DFT results

r²SCAN+rVV10 predicts that cubic zinc-blende ZnO with 16.7% of the cations substituted by Be (relaxed lattice parameters and positions (zero stress), one Zn40Be8O48 SQS, no configurational averaging) has an effective coordination number of Zn of 4.0, an average bond length of Zn of 1.961 Å, an effective coordination number of Be of 4.0, an average bond length of Be of 1.685 Å, an effective coordination number of O of 3.6 and an average bond length of O of 1.880 Å. r²SCAN+rVV10 predicts that zinc blende ZnO (at its own relaxed lattice constants) has an effective coordination number of Zn of 4.0, an average bond length of Zn of 1.966 Å, an effective coordination number of O of 4.0 and an average bond length of O of 1.966 Å. r²SCAN+rVV10 predicts that cubic zinc-blende ZnO with 8.33% of the cations substituted by Cd (relaxed lattice parameters and positions (zero stress), one Zn44Cd4O48 SQS, no configurational averaging) has an effective coordination number of Zn of 4.0, an average bond length of Zn of 1.968 Å, an effective coordination number of Cd of 4.0, an average bond length of Cd of 2.166 Å, an effective coordination number of O of 3.9 and an average bond length of O of 1.977 Å. r²SCAN+rVV10 predicts that cubic zinc-blende ZnO with 16.7% of the cations substituted by Sr (relaxed lattice parameters and positions (zero stress), one Zn40Sr8O48 SQS, no configurational averaging) has an effective coordination number of Zn of 4.0, an average bond length of Zn of 1.977 Å, an effective coordination number of Sr of 4.1, an average bond length of Sr of 2.363 Å, an effective coordination number of O of 3.6 and an average bond length of O of 1.992 Å. r²SCAN+rVV10 predicts that layered hexagonal phase of ZnO containing lithium at 4.17% and gallium at 4.17% of the cation sites, constrained to stay flat (relaxed lattice parameters and positions (zero stress), one Zn44Li2Ga2O48 SQS, no configurational averaging) has an effective coordination number of Zn of 4.4, an average bond length of Zn of 2.021 Å, an effective coordination number of Li of 4.1, an average bond length of Li of 2.022 Å, an effective coordination number of Ga of 4.7 and an average bond length of Ga of 1.929 Å. r²SCAN+rVV10 gives wurtzite ZnO doped with 33.3% Be on the cation sites (relaxed lattice parameters and positions (zero stress), one Zn32Be16O48 SQS, no configurational averaging) an effective coordination number of Zn of 4.0, an average bond length of Zn of 1.955 Å, an effective coordination number of Be of 3.8, an average bond length of Be of 1.676 Å, an effective coordination number of O of 3.3 and an average bond length of O of 1.803 Å. r²SCAN+rVV10 gives germanium-doped wurtzite Zn0.67Mg0.33O (2.08% of the cation sites) with 2.08% compensating cation vacancies (relaxed lattice parameters and positions (zero stress), one Zn30Mg16GeO48 SQS, no configurational averaging) an effective coordination number of Zn of 4.0, an average bond length of Zn of 1.968 Å, an effective coordination number of Mg of 4.0, an average bond length of Mg of 1.962 Å, an effective coordination number of Ge of 4.0 and an average bond length of Ge of 1.779 Å. r²SCAN+rVV10 predicts that Zn0.67Mg0.33O in the zinc blende structure with sodium occupying 4.17% of the cation sites and compensating vacancies at 2.08% of the oxygen sites (relaxed lattice parameters and positions (zero stress), one Zn30Mg16Na2O47 SQS, no configurational averaging) has an effective coordination number of Zn of 3.9, an average bond length of Zn of 1.963 Å, an effective coordination number of Mg of 4.0, an average bond length of Mg of 1.960 Å, an effective coordination number of Na of 3.5 and an average bond length of Na of 2.179 Å. r²SCAN+rVV10 gives wurtzite ZnO with Mg on 16.7% of the cation sites ((0001) film at +2% biaxial strain, one quasi-random Zn40Mg8O48 cell) an effective coordination number of Zn of 4.0, an average bond length of Zn of 1.982 Å, an effective coordination number of Mg of 4.0, an average bond length of Mg of 1.975 Å, an effective coordination number of O of 4.0 and an average bond length of O of 1.981 Å. r²SCAN+rVV10 predicts that wurtzite ZnO with Ca on 8.33% of the cation sites ((0001) film at +3% biaxial strain, one quasi-random Zn44Ca4O48 cell) has an effective coordination number of Zn of 4.0, an average bond length of Zn of 1.991 Å, an effective coordination number of Ca of 4.3, an average bond length of Ca of 2.242 Å, an effective coordination number of O of 3.9 and an average bond length of O of 2.000 Å. r²SCAN+rVV10 gives wurtzite ZnO with Li on 4.17% of the cation sites and Sc on 4.17% of the cation sites (stress-free, one quasi-random Zn44Li2Sc2O48 cell) an effective coordination number of Zn of 4.0, an average bond length of Zn of 1.966 Å, an effective coordination number of Li of 4.0, an average bond length of Li of 1.969 Å, an effective coordination number of Sc of 4.0 and an average bond length of Sc of 1.987 Å. r²SCAN+rVV10 gives wurtzite ZnO with Be on 25% of the cation sites ((0001) film at -2% biaxial strain, one quasi-random Zn36Be12O48 cell) an effective coordination number of Zn of 4.0, an average bond length of Zn of 1.945 Å, an effective coordination number of Be of 3.9, an average bond length of Be of 1.670 Å, an effective coordination number of O of 3.4 and an average bond length of O of 1.828 Å. r²SCAN+rVV10 predicts that wurtzite ZnO with Ca on 4.17% of the cation sites (stress-free, one quasi-random Zn46Ca2O48 cell) has an effective coordination number of Zn of 4.0, an average bond length of Zn of 1.969 Å, an effective coordination number of Ca of 4.0, an average bond length of Ca of 2.192 Å, an effective coordination number of O of 3.9 and an average bond length of O of 1.973 Å. r²SCAN+rVV10 gives wurtzite Al0.67Sc0.33N with Zn on 8.33% of the cation sites and Hf on 8.33% of the cation sites (stress-free, one quasi-random Al24Sc16Hf4Zn4N48 cell) an effective coordination number of Zn of 3.9, an average bond length of Zn of 2.056 Å, an effective coordination number of N of 3.8 and an average bond length of N of 1.972 Å. r²SCAN+rVV10 predicts that cubic zinc-blende Zn0.67Mg0.33O with 8.33% of the cations substituted by Be (relaxed lattice parameters and positions (zero stress), one Zn28Mg16Be4O48 SQS, no configurational averaging) has an effective coordination number of Zn of 4.0, an average bond length of Zn of 1.967 Å, an effective coordination number of Mg of 4.0, an average bond length of Mg of 1.957 Å, an effective coordination number of Be of 4.0 and an average bond length of Be of 1.699 Å.